[r²SCAN] Sc2CAs (#194): calculated energy band gap = 0.00 eV
[HSE] PtSrGe3 (#107): mean atomic volume = 20.5 Å3/atom
[MACE-MPA-0 (machine-learned potential)] TiTaSi (#139): single-crystal elastic constant C44 = 102.8 GPa, Hill-averaged Poisson ratio = 0.252, polycrystalline longitudinal sound velocity = 5.887 km s⁻¹, transverse elastic wave velocity in the polycrystal = 3.390 km s⁻¹, Debye temperature from elastic wave velocities = 448.1 K
[HSE] PdNi2O4 (#65) (remark: not the ground state): formation energy per atom = -0.96 eV atom⁻¹
[r²SCAN] ZnMg3S2Te2 (#5): average high-frequency dielectric constant = 4.994, n_avg (long-wavelength limit, mean over directions) = 2.235
[HSE] Ti6IrBi (Pm-3), +1.5% biaxial strain in the (001) plane, other dimensions held: average DOS within approximately ±0.2 eV of the Fermi level = 0.427 states/eV per atom, energy relative to the unstrained structure = 7.934 meV per atom, ⟨σ_∥⟩ (tension positive) = 4.947 GPa
[r²SCAN] Pb3CdTe4 (Pmmm), -2% biaxial strain in the (001) plane (remark: without LO-TO splitting): highest Γ-point phonon frequency = 116 cm^-1
[HSE] CuRh2Ir2 (#8), 20 GPa: mean atomic volume = 12.6 Å3/atom